Computed values

Ni₆BeSi (P4/mmm, #123); r²SCAN; mean atomic volume: 10 Å3/atom
Ba₄Nb₂₅O₄₀ (P2/m, #10); r²SCAN; mass density: 6.48 g/cm³; ΔE vs. competing phases: 24 meV/atom; cohesive energy (E_coh): 6.78 eV per atom; density of states at the Fermi energy: 0.17 per eV per atom
Dy₅Se₇ (C2/m, #12); r²SCAN; G-modulus: 35 GPa; Young's modulus (Y): 91 GPa
zincblende GaN; DD-r2SCANH with spin-orbit coupling; computed bandgap: 3.4 eV [observed: band gap 3.3 eV (zincblende, 0 K)]
AgMg₂GaTe₄ (I-42m, #121); Boltzmann equation in r2SCAN; fractional contribution of intermode tunnelling to κph at T = 300 K from the phonon Boltzmann equation in r2SCAN: 2.73 %; ratio of maximum to minimum directional lattice thermal conductivity at 300 K from the Boltzmann transport equation with the r2SCAN functional: 1.01; minimum over directions of the lattice thermal conductivity κl at 300 K from r2SCAN Boltzmann transport: 2.70 W/(m·K); average phonon broadening relative to mode frequency at 300 K from the BTE with the r2SCAN functional: 1.55 %; lattice thermal conductivity (κxx + κyy + κzz)/3 at 300 K in r2SCAN: 2.71 W/(m·K)
ordered ZnSn₀.₅Ge₀.₅P₂ (I-4, #82); AMSET without the carriers' screening of phonons (r2SCAN's bands fitted to HSE06's, with spin-orbit coupling); p-type carrier mobility at 600 K computed with AMSET: 91 cm²/(V s); peak thermoelectric power factor (PF) for holes calculated with AMSET at 600 K: 56.7 μW/(cm K²); S (AMSET, p = 10¹⁹ cm⁻³, T = 600 K): 429 uV/K; maximum p-type thermoelectric figure of merit at 600 K (assumed κL): 1.43; AMSET hole mobility along the second-best axis at 600 K: 88 cm²/(V s); polar optical phonon scattering rate of holes in the pure crystal at 600 K: 34.2 per ps
Y₃HgSe₂ (Immm, #71); r²SCAN; mean atomic volume: 25 Å3/atom
ZnBeO₂ (I-42d, #122); HSE06; computed bandgap: 4.6 eV
CsRb₂Ho(PO₄)₂ (P-3m1, #164); r²SCAN; ε(0): 9
CaAu₄Ge₂ (Cmmm, #65); r²SCAN; mean atomic volume: 20 Å3/atom
MoAl₅ (R-3c, #167), (01-12)-oriented surface; r²SCAN; surface energy: 1.4 J/m^2
Os3Sn7 (Im-3m); r²SCAN; hyperbolic window width ΔE: 0.00 eV; chroma: 12; CIE L*: 67.5; a*: 0.00; CIELAB b*: -12; minimum plasma frequency over polarization directions: 2.58 eV